ωB97M-V without VV10//ωB97X-D3(BJ) gives gaseous Ta(NMe2)3 (name: tris(dimethylamido)tantalum) a magnitude of the dipole moment of 0.00 D.
ωB97M-V without VV10//ωB97X-D3(BJ) gives gaseous W(NH2)2 (name: diamidotungsten) (remark: a ground state's spin is unsure) a magnitude of the dipole moment of 1.13 D.
scalar-relativistic r2SCAN gives a two-atom system of uncharged O and Ag in free space (positive sign corresponds to δ+ on Ag, lowest electronic state obtained) a μ at 1.8 Å separation of 4.13 D.
scalar-relativistic r2SCAN gives a two-atom system of uncharged Zn and Pb in free space (positive sign corresponds to δ+ on Pb, lowest electronic state obtained) a μ at 0.35 Å separation of -0.50 D, a μ at 0.4 Å separation of -2.99 D, a μ at 0.45 Å separation of -4.88 D, a μ at 0.5 Å separation of -4.74 D, a μ at 0.6 Å separation of -3.42 D and a μ at 0.7 Å separation of -2.38 D.
ωB97M-V without VV10//ωB97X-D3(BJ) predicts that gaseous Mo(O)MeCl (name: chloro(methyl)oxomolybdenum) has a magnitude of the dipole moment of 1.62 D.
ωB97M-V without VV10//ωB97X-D3(BJ) gives gaseous NbF5(C2H4) (name: (ethylene)pentafluoroniobium) a magnitude of the dipole moment of 2.38 D.
scalar-relativistic r2SCAN predicts that a two-atom system of uncharged H and Ni in free space (positive sign corresponds to δ+ on Ni, lowest electronic state obtained) has a μ at 1.2 Å separation of 1.84 D.
rev-vdW-DF2 gives gaseous InC8F3H15NO, the monomer of In2(C6H9F3NO)2(Me)4 (C6H9F3NO has SMILES CC(C)(C)N=C([O-])C(F)(F)F) (from the crystal with space group P21/c, 2 formula units per primitive cell, hypothetical packing copied from the Al analogue, an ordered model of a disordered crystal) a net dipole moment of 3.91 D.
scalar-relativistic r2SCAN predicts that an isolated pair of neutral Si and Ti atoms (lowest electronic state found, positive if the Ti end is positive) has a μ at 0.15 Å separation of -2.31 D, a μ at 0.2 Å separation of -2.43 D, a μ at 0.25 Å separation of 1.50 D, a μ at 0.3 Å separation of -0.52 D, a μ at 0.35 Å separation of 5.30 D and a μ at 0.4 Å separation of 5.35 D.
ωB97M-V without VV10//ωB97X-D3(BJ) predicts that gaseous Pd(allyl)(OH) (name: (allyl)(hydroxo)palladium) has a magnitude of the dipole moment of 4.33 D.
scalar-relativistic r2SCAN gives a two-atom system of uncharged B and S in free space (positive sign corresponds to δ+ on S, lowest electronic state obtained) a μ at 0.07 Å separation of 3.12 D, a μ at 0.1 Å separation of 3.78 D, a μ at 0.125 Å separation of 3.83 D, a μ at 0.15 Å separation of 3.98 D, a μ at 0.2 Å separation of 4.23 D and a μ at 0.25 Å separation of -3.16 D.
ωB97M-V without VV10//ωB97X-D3(BJ) gives gaseous In(OH2) (name: aquaindium) a magnitude of the dipole moment of 3.40 D.
ωB97X-D3(BJ) gives gaseous RhHCl3I (remark: a species has a lower, rearranged form) a permanent electric dipole moment (μ) of 3.13 D.
ωB97M-V without VV10//ωB97X-D3(BJ) gives gaseous YCl3(OMe2) (name: trichloro(dimethyl ether)yttrium) a magnitude of the dipole moment of 5.88 D.
PBE0-D3(BJ) predicts that gaseous TaCl2 (remark: a ground state's spin is unsure) has a magnitude of the dipole moment of 0.00 D, a HOMO energy level of -6.08 eV, a calculated HOMO/LUMO gap, ΔE_H-L of 3.35 eV, a zero-point energy (ZPE) of 4.9 kJ/mol, a standard molar entropy at 298 K of 306 J/(mol K) and a harmonic frequency of the strongest IR band of 392 cm⁻¹.
scalar-relativistic r2SCAN gives a two-atom system of uncharged As and Rh in free space (positive sign corresponds to δ+ on Rh, lowest electronic state obtained) a μ at 0.7 Å separation of -2.54 D, a μ at 0.8 Å separation of -2.44 D, a μ at 0.9 Å separation of -1.80 D, a μ at 1 Å separation of -0.25 D, a μ at 1.1 Å separation of -1.98 D and a μ at 1.2 Å separation of -1.36 D.